Calculated properties

manganese copper arsenide Mn₄Cu₃As₄ (I4̄2m), (101) surface plane
functional: BEEF-vdW, on RPBE's structures
BEEF-vdW adsorption energy of CH₃: 0.94 eV